Calculations on LuLi2GaS4 (I-4) with MVS yield an electron band mass of 0.69 m_0.
Calculations on CaMg3C6 (Pm) with PBEsol+D3(BJ) yield an electron band mass of 0.57 m_0.
Calculations on In2LaS6Y (Pmn2_1) with r2SCAN yield an electron band mass of 0.82 m_0.
With r2SCAN, we obtain for CaCdF6Hg (Imm2) an electron band mass of 0.51 m_0.